Computed values

Compound, Space group, Method, Largest shear thickness coupling k2 [%], Largest clamped film e31f [C/m²], Largest harvesting figure [GPa]
monoclinic Cu2SiS3, Cc, DFT (r2SCAN), 0.1, 0.14, 0.2
Ga2Se2S, Cc, DFT (r2SCAN), 1.2, 0.16, 0.24
Cu2FeSiSe4, I-42m, r2SCAN and PBEsol+U, 0.2, 0.11, 0.1
CuAu-I ordered InGaAs2, P-4m2, r2SCAN+rVV10 and r2SCAN, 0.4, 0.18, 0.2